Computed values

crystal	symmetry	case	theory	energy relative to the unstrained cell [meV/atom]	mean in-plane stress, positive in tension [GPa]
In2O3 (indium(III) oxide)	C2/m, #12	(001) biaxial strain, ε∥ = +3%, ε⊥ = 0	PBEsol	20.22	6.839